Computed values

According to r2SCAN with spin–orbit coupling, K3Na2SnBi3 [Ibca] has a r2SCAN gap with the coupling of 0.00 eV.

At the r2SCAN+rVV10 level, Ca4GaN [Cmcm] shows a quadrupole coupling size (N) of 0.395 MHz and a highest NQR line (N) of 0.349 MHz.

According to r2SCAN meta-GGA, Ti3Ga2O [P4132] has a shear modulus of 106 GPa, a Young's modulus of 261 GPa, a Poisson ratio of 0.23, a density of 6.25 g/cm³, a hydrostatic bulk modulus of 164 GPa and a universal anisotropy index of 0.01.

According to r2SCAN meta-GGA, MgCuAg2 [I-4m2] has a mean Bader charge (Mg) of 1.58 e, a mean Bader charge (Cu) of -0.32 e and a mean Bader charge (Ag) of -0.63 e.

At the r2SCAN meta-GGA level, TaNi14Al [P4/mmm] shows a volume of 11 Å³/atom.

At the r2SCAN meta-GGA level, Sc3PdSn3 [C2/m] shows a formation energy of -0.7 eV/atom.

At the r2SCAN meta-GGA level, ScCuZn2 [Cmcm] shows an absorption of a small sphere in water (400 to 700 nm) of 16 μm²/μm³ and an absorption of a small sphere in water (700 to 1350 nm) of 5.6 μm²/μm³.

At the r2SCAN+U level, KFeTc2O8 [C2/m] shows a formation energy of -1.7 eV/atom.

At the r2SCAN meta-GGA level, AgAu3Ga2 [C2/c] shows a permittivity at 633 nm (ε1) of -19 and a permittivity at 633 nm (ε2) of 25.

According to r2SCAN meta-GGA, HfBe13 [Fm-3c] has a shear modulus of 139 GPa, a Young's modulus of 307 GPa, a Poisson ratio of 0.10, a density of 3.99 g/cm³, a hydrostatic bulk modulus of 129 GPa and a universal anisotropy index of 0.07. Experiment gives it a density of 3.93 g/cm³ (cubic, theoretical density).

According to r2SCAN+U+rVV10, KLiCoCl4 [P21/m] has a mean Bader charge (K) of 0.88 e, a mean Bader charge (Li) of 0.91 e, a mean Bader charge (Co) of 1.20 e and a mean Bader charge (Cl) of -0.75 e.

At the r2SCAN meta-GGA level, Y7Sn3C2 [I4/mmm] shows a states at the Fermi level of 0.37 per eV per atom.

According to r2SCAN meta-GGA, RaRh2O6 [P-31m] has a formation energy of -1.3 eV/atom.

According to r2SCAN+rVV10, SbS6IF6 [P2/c] has a quadrupole coupling size (I) of 2586 MHz and a highest NQR line (I) of 776 MHz.

At the r2SCAN meta-GGA level, Mg6ZnBi [Amm2] shows a mean Bader basin volume (Mg) of 11.3 Å³, a mean Bader basin volume (Zn) of 37.2 Å³ and a mean Bader basin volume (Bi) of 49.6 Å³.

According to r2SCAN meta-GGA, D023 ZrAl3 has a mean interband ε2 from 800 to 2500 nm of 23.

At the r2SCAN meta-GGA level, Nb14VSn [P4/mmm] shows a states at the Fermi level per eV per atom of its element (Nb 4d) of 1.02, a states at the Fermi level per eV per atom of its element (V 3d) of 0.91, a states at the Fermi level per eV per atom of its element (Sn 5s) of 0.10 and a states at the Fermi level per eV per atom of its element (Sn 5p) of 0.29.

At the r2SCAN+U+rVV10 level, Co2MnO6 [P-1] shows a bulk modulus of 80 GPa.

According to r2SCAN meta-GGA, NbFeOsAl [F-43m] has a distance to the next valence band of 0.00 eV.

At the r2SCAN with spin–orbit coupling level, CsNaSb [I4/mmm] shows a valence spin splitting of 0.00 meV, a valence spin splitting coefficient α of 0.00 eV Å, a conduction spin splitting of 0.00 meV and a conduction spin splitting coefficient α of 0.00 eV Å.

According to r2SCAN meta-GGA, CoPt5As [P4/mmm] has a states at the Fermi level of 0.42 per eV per atom.

According to HSE06 hybrid DFT, BaMnF4 [I41/amd] has a sizes of the largest moments within atomic spheres (Mn) of 4.08 μB. Measurements on BaMnF4 (Cmc21) find an ordered moment of 4.8 μB (for Mn, neutron diffraction).

According to r2SCAN meta-GGA, KV2SbO8 [C2/m] has a field gradient Vzz (K) of -2.15 ×10²¹ V/m², a field gradient's asymmetry (K) of 0.27, a quadrupole coupling size (K) of 3.14 MHz, a highest NQR line (K) of 1.59 MHz, a field gradient Vzz (V) of -2.58 ×10²¹ V/m² and a field gradient's asymmetry (V) of 0.77.

According to HSE06 hybrid DFT, BaO6H4 [P1] has a theoretical band gap of 5.2 eV.

According to r2SCAN meta-GGA, RbThReN4 [P21/m] has an electrons per atom (filled shells, Rb 4p) of 6.0, a band centre from the valence band top (filled shells, Rb 4p) of -9.99 eV, an electrons per atom (filled shells, Th 6d) of 1.6, a band centre from the valence band top (filled shells, Th 6d) of -2.57 eV, an electrons per atom (filled shells, Th 5f) of 0.6 and a band centre from the valence band top (filled shells, Th 5f) of -1.28 eV.

At the r2SCAN meta-GGA level, TaFeNi [Imma] shows a field gradient Vzz (Ta) of -3.91 ×10²¹ V/m², a field gradient's asymmetry (Ta) of 0.49, a quadrupole coupling size (Ta) of 300 MHz, a highest NQR line (Ta) of 62.6 MHz, a field gradient Vzz (Fe) of -3.98 ×10²¹ V/m² and a field gradient's asymmetry (Fe) of 0.27.

At the r2SCAN meta-GGA level, KH2PO4 [Fdd2] shows an energy above hull of 0.0 meV/atom, a cohesive energy of 4.50 eV/atom and a density of 2.33 g/cm³. When KH2PO4 (tetragonal, I-42d) is measured, the density is 2.338 g/cm³ (specific gravity).

At the r2SCAN meta-GGA level, Ba3Ir2O7 [I4/mmm] shows a theoretical band gap with spin-orbit coupling of 0.00 eV.

At the r2SCAN+rVV10 shifted to the HSE06 gap level, In2ZrCl5F [I4mm] shows an onset of direct absorption at 1 per μm of 4.01 eV, a theoretical onset above band gap of 0.63 eV, an onset of direct absorption at 10 per μm of 4.32 eV, a direct absorption at 589 nm of 0.00 per μm and an efficiency of an ideal solar cell 0.5 μm thick by direct absorption of 0.1 %.

At the r2SCAN meta-GGA level, Nb11W [Immm] shows an interband ε2 (3 eV) of 19 and an interband ε2 (5 eV) of 23.

According to r2SCAN meta-GGA, SrGe2P2 [P42mc] has a r2SCAN gap without the coupling of 0.75 eV.

According to r2SCAN meta-GGA, Ag5In3 [C2/c] has an electrons per atom (filled shells, Ag 4d) of 9.8, a band centre from the Fermi level (filled shells, Ag 4d) of -5.15 eV, an electrons per atom (filled shells, In 5s) of 1.3, a band centre from the Fermi level (filled shells, In 5s) of -5.81 eV, an electrons per atom (filled shells, In 5p) of 2.4 and a band centre from the Fermi level (filled shells, In 5p) of -3.54 eV.